First-principles data

Rb2O(111) deposited on Sr2PdO3(001) by r²SCAN+rVV10 with HSE06 band edges => VBM of Rb2O relative to Sr2PdO3 0.81 eV, CBM of Rb2O relative to Sr2PdO3 1.53 eV
Gd3GaO6(110) deposited on GdAlO3(001) by r²SCAN+rVV10 with HSE06 band edges (remark: 4f levels left out) => VBM of Gd3GaO6 relative to GdAlO3 0.00 eV, CBM of Gd3GaO6 relative to GdAlO3 -1.51 eV
TaRuSb(110) deposited on BP(110) by r²SCAN+rVV10 with HSE06 band edges => VBM of TaRuSb relative to BP -0.07 eV, CBM of TaRuSb relative to BP -0.78 eV
MgPdF6(01-12) deposited on tetragonal ZrO2(001) by r²SCAN+rVV10 with HSE06 band edges => VBM of MgPdF6 relative to ZrO2 -1.69 eV, CBM of MgPdF6 relative to ZrO2 -3.15 eV
P63/mmc MoSe2(0001) on F-43m BP(111)B by r²SCAN+rVV10 with HSE06 band edges => VBM of MoSe2 relative to BP 0.62 eV, CBM of MoSe2 relative to BP 0.07 eV
P-4m2 AlInAs2(112) [zincblende (110)] on I-42d CdGeAs2(110), fit 3 by HSE (remark: not checked against measurements) => VBM of AlInAs2 relative to CdGeAs2 -0.20 eV, CBM of AlInAs2 relative to CdGeAs2 0.76 eV
HfPdSn(110) deposited on GeS(100) by r²SCAN+rVV10 with HSE06 band edges => VBM of HfPdSn relative to GeS 0.54 eV, CBM of HfPdSn relative to GeS -0.57 eV
AlP(110) deposited on ZnF2(110) by r²SCAN+rVV10 with HSE06 band edges => VBM of AlP relative to ZnF2 3.75 eV, CBM of AlP relative to ZnF2 -0.14 eV
ferroelectric orthorhombic ZrO2(110) deposited on Ca2Si(011) by r²SCAN+rVV10 with HSE06 band edges => VBM of ZrO2 relative to Ca2Si -5.06 eV, CBM of ZrO2 relative to Ca2Si -0.24 eV
Fd-3m MgAl2O4(100) on Fm-3m NiO(100) by r²SCAN+rVV10 with HSE06 band edges => VBM of MgAl2O4 relative to NiO -2.32 eV, CBM of MgAl2O4 relative to NiO 0.32 eV
R-3m Ca2Pt3O8(0001) on Pm-3m RbMnF3(111) by r²SCAN+rVV10 with HSE06 band edges => VBM of Ca2Pt3O8 relative to RbMnF3 1.00 eV, CBM of Ca2Pt3O8 relative to RbMnF3 -1.53 eV
AgGaSe2(110) deposited on CdGeAs2(110) by r²SCAN+rVV10 with HSE06 band edges (remark: not checked against measurements) => VBM of AgGaSe2 relative to CdGeAs2 -0.66 eV, CBM of AgGaSe2 relative to CdGeAs2 0.28 eV
Cu2WS4(001) deposited on tetragonal HfO2(100) by r²SCAN+rVV10 with HSE06 band edges => VBM of Cu2WS4 relative to HfO2 0.58 eV, CBM of Cu2WS4 relative to HfO2 -3.42 eV
trigonal La2O3(0001) deposited on hexagonal CdSe(11-20) by r²SCAN+rVV10 with HSE06 band edges => VBM of La2O3 relative to CdSe -1.09 eV, CBM of La2O3 relative to CdSe 2.73 eV
AlInAs2(100) [zincblende (110)] deposited on ZnSe(110) by HSE (remark: not checked against measurements) => VBM of AlInAs2 relative to ZnSe 1.00 eV, CBM of AlInAs2 relative to ZnSe 0.07 eV
AlAs(110) deposited on Bi2TeO5(100) by r²SCAN+rVV10 with HSE06 band edges => VBM of AlAs relative to Bi2TeO5 1.90 eV, CBM of AlAs relative to Bi2TeO5 0.79 eV
Pb3O4(100) deposited on SnO2(110) by r²SCAN+rVV10 with HSE06 band edges => VBM of Pb3O4 relative to SnO2 1.80 eV, CBM of Pb3O4 relative to SnO2 0.69 eV
AlInAs2(100) [zincblende (110)] deposited on GaAs(110) by r²SCAN+rVV10 (remark: not checked against measurements) => VBM of AlInAs2 relative to GaAs -0.10 eV, CBM of AlInAs2 relative to GaAs 0.11 eV
BeSe(110) deposited on PtGeSe(010) by r²SCAN+rVV10 with HSE06 band edges => VBM of BeSe relative to PtGeSe -0.82 eV, CBM of BeSe relative to PtGeSe 1.62 eV
I-42d ZnGeAs2(101) on I-42d ZnSnP2(101), fit 3 by HSE (remark: not checked against measurements) => VBM of ZnGeAs2 relative to ZnSnP2 0.43 eV, CBM of ZnGeAs2 relative to ZnSnP2 -0.24 eV
LaYO3(110) deposited on Ba5Ta4O15(0001) by r²SCAN+rVV10 with HSE06 band edges => VBM of LaYO3 relative to Ba5Ta4O15 0.97 eV, CBM of LaYO3 relative to Ba5Ta4O15 2.98 eV
HfS3(001) deposited on SrV2O6(101) by r²SCAN+rVV10 with HSE06 band edges => VBM of HfS3 relative to SrV2O6 0.86 eV, CBM of HfS3 relative to SrV2O6 -1.41 eV
GdScO3(100) deposited on CaF2(110) by r²SCAN+rVV10 with HSE06 band edges (remark: 4f levels left out) => VBM of GdScO3 relative to CaF2 3.58 eV, CBM of GdScO3 relative to CaF2 0.37 eV
MgH2(100) deposited on PbS(100) by r²SCAN+rVV10 with HSE06 band edges => VBM of MgH2 relative to PbS -2.30 eV